First-principles data

a layer of atomic H on the Mo/Si-terminated tetragonal MoSi2(110) surface, 9.3 H atoms/nm² by rev-vdW-DF2 (remark: this method missed its lab check on pure metals; metastable, as a structure with two adatoms bonded lies lower) => Ē_ads per H atom (½ H2(g) reference, negative = exothermic) -0.30 eV
amorphous In-Zn-O with In:Zn = 1:3, O atom (bonded to 4 Zn; 2.79 Å from the defect) at interstitial H (charge -1; as H on metal; nearest metals Zn at 1.6 Å, Zn at 1.7 Å, Zn at 2.0 Å, Zn at 2.6 Å and Zn at 3.4 Å) by HSE06 on r2SCAN geometries (remark: such values missed their lab check; a learned potential made the glass; usually not the lowest form at this charge) => ¹⁷O QCC (C_Q) 2.62 MHz
Zr_Nb defect 4.1 Å beneath the Si-terminated (10-12) surface of NbSi2 by BEEF-vdW on rescaled rev-vdW-DF2 geometries (remark: the same calculation in rev-vdW-DF2 missed its lab check on pure metals) => E_sub (Zr replacing Nb, solid Zr and Nb as references) 0.24 eV
amorphous 3:2:1 indium-gallium-zinc oxide, In atom (bonded to 6 O at 2.10 to 2.57 Å), sample 8, generated by quenching, no defect introduced by DFT (r2SCAN) (remark: such values missed their lab check, which had only other elements; a learned potential made the glass) => C_Q (e²qQ/h) of ¹¹⁵In 260 MHz, ηQ 0.07
wurtzite AlN with Li on 8.33% of the cation sites and Ta on 8.33% of the cation sites, stress-free, one quasi-random Al40Li4Ta4N48 cell, lowest unconstrained path found for polarization reversal in 48 formula units by DFT (r2SCAN) (remark: not checked against measurements) => switching barrier Eb 54.7 meV per formula unit
fluorinated m-HfO2(001) with 7.6 bridging F/nm², C atom (bonded to 3 H and N; one of 4 alike) of intact adsorbed SiMe2(NMe2)2, at a coverage of 0.95/nm² by r2SCAN ΔSCF on r2SCAN+rVV10 geometries (remark: not checked against measurements; one of several forms of this termination; the surface is metastable, as it has a lower form) => C 1s CLS (ref.: C bonded to 3 H and 1 N in BDMADMS gas) 0.27 eV, C 1s XPS binding energy shift due to initial-state effects, relative to C attached to 3 H and N in bis(dimethylamino)dimethylsilane (BDMADMS) vapor 1.18 eV, final-state contribution to the C 1s binding-energy shift relative to C bonded to 3 H and N in gas-phase SiMe2(NMe2)2 -0.91 eV
gas-phase protolysis Ni(CH2CHCH2)Cp + CH3SH → Ni(CH2CHCH2)(CH3S) + CpH by PBE0-D3(BJ)//ωB97X-D3(BJ) (remark: the same calculation in ωB97M-V missed its lab check on activation energies; the saddle lies below the separated products; part of the path wasn't followed, so the barrier may be higher) => ΔH‡ (298 K, singlet path, vs. separated reactants) 36.8 kJ/mol
Zn substitution for Ti at the (131) TB of C54 TiSi2, one solute atom per 0.73 nm², Miller indices for the setting with short a, intermediate b and long c by DFT (r2SCAN) (remark: not checked against measurements) => Rice-Wang change in work of separation per solute atom, solute at its most stable site on either fracture surface (negative if embrittling) -1.87 eV, ΔW_sep per unit area with the solute on its preferred fracture surface, at the most stable site -0.41 J m⁻², E_seg^FS (substitutional in bulk TiSi2 → lowest-energy site on either fracture surface, negative = bound) -2.54 eV
cassiterite (tin dioxide), O-site N neighboring O-site N (N_O–N_O), charge 0, spin 1, about C2h symmetry, nucleus: Sn with 5 O at 2.04 to 2.08 Å and 1 N at 2.11 Å, 2.11 Å from the atom with the most spin, mean of 4 alike by hybrid DFT (HSE06) => atomic spin population (Voronoi partitioning) -0.005 electrons, l = 0 projected spin population in the atom's PAW sphere -0.008 electrons, Np↑ − Np↓ in the atom's PAW sphere -0.009 electrons, atomic d spin population ρd (PAW sphere) 0.002 electrons, f-orbital spin population in the atom's PAW sphere 0.004 electrons
pristine AlN (10-10) facet, C atom (in C9H17HfN2; bonded to H, 2 C and Hf; one of 5 alike) of reacted HfCp(NMe2)3 (split into C9H17HfN2 (on Al and N) and C2H6N (on Al)), at a coverage of 0.59/nm² by r2SCAN+rVV10 (remark: other products may be lower) => C–H bond length 1.08 Å, C–C bond length 1.42 Å, C–Hf bond length 2.46 Å, vertical offset Δz from the highest non-H atom of the pre-adsorption surface 3.0 Å
substitutional lanthanum on an tungsten site in a-W50Si20N30, averaged over sites by PBEsol on r2SCAN geometries (remark: not checked against measurements; a learned potential made the glass; the glass settled further at some sites; some hops differ from the host atom's; sites were chosen for an easy hop of the host's atom) => solute–vacancy binding energy for an adjacent W vacancy (positive = attraction) 1.90 eV
Ni2Al3 [P-3m1], vacancy-mediated migration of Zr, replacing aluminum, with an aluminum-site vacancy as its partner by DFT (r2SCAN) (remark: not checked against measurements; an upper bound; activation energies built on it missed their lab check) => migration barrier within the (001) plane 1.57 eV, upper limit on the migration energy for diffusion in all three dimensions 1.87 eV, highest transition-state energy among the impurity hops, referenced to the ground-state impurity–vacancy complex 0.41 eV
amorphous In-Ga-O with In:Ga = 2:1, In atom (bonded to 5 O; 3.85 Å from the defect) at an O vacancy holding one H (charge -1; as H on metal; the missing O was bonded to 2 In and 1 Ga; nearest metals Ga at 1.9 Å, In at 2.1 Å, In at 2.3 Å, In at 3.2 Å and Ga at 3.3 Å) by LAK on r2SCAN geometries (remark: such values missed their lab check, which had only other elements; a learned potential made the glass; metals trap two of the electrons, and in HSE06 such forms are almost never as stable as charge +1) => C_Q (e²qQ/h) of ¹¹⁵In -340 MHz
ordered In0.5Al0.5P [P-4m2], Al-site Na (Na_Al) by DFT (r2SCAN) (remark: this charge state isn't settled) => d_min(Na–Al), q = +4 2.65 Å, displacement of Na from the lattice site in charge state +4 2.64 Å, d_min(Na–P), q = -1 2.64 Å, displacement of Na from the lattice site in charge state -1 0.22 Å, d_min(Na–P), q = -2 2.61 Å, displacement of Na from the lattice site in charge state -2 0.03 Å
low quartz (silica), Si-site Ga neighboring Si-site Ga (Ga_Si–Ga_Si), charge -1, spin 1/2, about C1 symmetry, nucleus: O with 2 Ga at 1.90 to 1.92 Å, with the most spin by r2SCAN on HSE06 geometries (remark: in a test radical the isotropic part was over 25% off the all-electron value) => ¹⁷O Fermi contact term -103 MHz, anisotropic ¹⁷O hyperfine coupling constant b (A∥ = a + 2b) -132 MHz
InSb (F-43m) with Al replacing 3.12% of the In atoms (4.5×10²⁰ cm⁻³), periodically repeated neutral impurity, at the pure host's r2SCAN+rVV10 lattice constants, SOC not included by LAK on r2SCAN geometries (remark: not checked against measurements) => free-carrier-to-dopant ratio n_free/N_dop (carriers in host bands) 0.00
bare TiO2 anatase (101) surface, N atom (bonded to 3 F, and to Ti of the surface) of intact adsorbed NF3, at a coverage of 0.86/nm² by r2SCAN ΔSCF on r2SCAN+rVV10 geometries (remark: its lab check passed, but had no case like this; at best metastable, as a reacted form is lower; less sure, as electrons probably drifted into a level that the hole pulls down) => N 1s core ionization energy (relative to the vacuum level of the surface with no adsorbate, calibrated using one experimental peak) 413.18 eV
sphalerite-structure GaN:(Sr,Sn) with 12.5 at.% Sr and 12.5 at.% Sn relative to all cations, cell and ions relaxed to zero stress, single Ga36Sr6Sn6N48 SQS cell by r2SCAN+rVV10 => average Bader charge per Ga atom 1.62 e, average Bader charge per Sn atom 1.97 e, average Bader charge per Sr atom 1.44 e, average Bader charge per N atom -1.64 e
CH2 adsorbed on Rh(111) with a precoverage of 3.0 PF3 nm⁻², surface cell area 1.01 nm² by rev-vdW-DF2 => q_Bader(ads) -0.23 e, adsorption-induced work function shift Δφ -0.18 eV, highest adsorbate normal-mode frequency (harmonic approximation) 2958 1/cm
O-deficient monoclinic HfO2 (P21/c) with 3.12% of O sites vacant and uncompensated, sharing the in-plane lattice of the polar phase's (111) film at +2% biaxial strain, in the orientation where its own energy is lowest, Hf32O62 computational cell by DFT (LDA) (remark: not checked against measurements) => total energy relative to the ferroelectric orthorhombic (Pca2_1) film -12.7 meV per formula unit
clean Ge(100)-p(2×2) with buckled dimers, C atom (bonded to 3 H and O) of intact adsorbed SiMe3(OMe), at a coverage of 0.78/nm² by r2SCAN+rVV10 => C–H bond length 1.09 Å, C–O bond length 1.45 Å, vertical offset Δz from the highest non-H atom of the pre-adsorption surface 1.1 Å
interstitial O near the interface of amorphous HfO2 on amorphous InGaZnO4, 1.1 Å into the amorphous HfO2 from interface 2, bonded to 1 Hf + 1 O + 1 Zn at charge +2, bonded to 3 Hf at charge -2 by TASK (remark: one site in one model; the same calculation in HSE06 missed its lab check) => effective correlation energy U for defect charge q = -1 -0.94 eV
Wulff shape of antipolar orthorhombic (Pbca) ZrO2, long axis a, with water at a chemical potential of -1.5 eV from a free molecule's energy at 0 K, built from the faces (001), (010), (011), (100), (201), (210), (211) by r2SCAN+rVV10 (remark: not checked against measurements) => (211) facet share of the total surface area 47 %, (100) facet share of the total surface area 6 %
TaSi2 [P6222], Sn migration by the vacancy mechanism, on Si's site, paired with a vacancy of Si by optB86b-vdW on r2SCAN geometries (remark: not checked against measurements) => solute–vacancy binding enthalpy at 0 K (positive when the pair is bound) 0.42 eV
amorphous In-Ga-Zn oxide (In:Ga:Zn = 2:3:1), Ga atom (bonded to 4 O at 1.79 to 1.99 Å), defect-free, quenched sample 6 by DFT (r2SCAN) (remark: such values missed their lab check; a learned potential made the glass; the sign means little, as η is near 1) => ⁷¹Ga QCC (C_Q) -19.4 MHz, ηQ 0.97
parallel bilayer of CdI2-type PbBr2 in AbC CaB stacking, stacking listed bottom to top, anions in uppercase by optB86b-vdW (remark: not checked against measurements; sensitive to the choice of valence shells) => relative energy with respect to AbC AbC stacking 84.81 meV per unit cell, van der Waals gap (distance between facing atomic planes) 3.770 Å
amorphous 1:3:2 indium-gallium-zinc oxide, O atom (bonded to 1 In and 2 Ga at 1.89 to 2.10 Å), sample 8, generated by quenching, no defect introduced by HSE06 on r2SCAN geometries (remark: such values missed their lab check; a learned potential made the glass) => ¹⁷O QCC (C_Q) 3.03 MHz
isolated slab with 6 metal-atom layers built from bulk P42/nmc ZrO2 in the (101) orientation, indexed on a 3.6 × 3.6 × 5.2 Å cell, bare, doped with 1 Al for Zr and 1 F for O per 45 Å² cell, dopants in the middle layers by r2SCAN+rVV10 (remark: not checked against measurements) => closest Al···F contact distance 1.89 Å, change in bond vectors far from the dopant atoms (mean) 0.10 Å
bixbyite indium(III) oxide, In-site Si neighboring a native O interstitial (Si_In–O_i), charge -1, C1 symmetry, local vibrational mode: the highest of 6 found about its light atoms, mainly a stretch of Si-O by DFT (r2SCAN) (remark: its lab check passed, but had no case like this; further local modes may be missing) => ²⁸Si→³⁰Si isotope shift of the harmonic frequency for the defect's Si atom -7.1 1/cm, harmonic ¹⁶O → ¹⁸O isotope shift for the defect O atom -36.2 1/cm, ¹⁶O → ¹⁸O isotope shift of the harmonic frequency for an O atom 1.66 Å from the defect Si atom -1.4 1/cm
reaction H2* + Cl* → HCl* + H* on Al/Ru-terminated RuAl(110) by r2SCAN+rVV10//rev-vdW-DF2 (remark: not checked against measurements; the slab's lower magnetic state isn't used) => ΔrE for separately adsorbed species 1.19 eV
dinickel silicide [Pnma], vacancy-mediated migration of Hf, at a Ni lattice site with a paired Ni vacancy, cell axes ordered b < a < c by PBEsol on r2SCAN geometries (remark: not checked against measurements) => solute–vacancy binding enthalpy at 0 K (positive when the pair is bound) 0.46 eV
Mo3Al [Pm-3n], Si on Al's site by RPBE on r2SCAN geometries (remark: not checked against measurements) => Si impurity formation energy, referenced to bulk Si and bulk Al -0.30 eV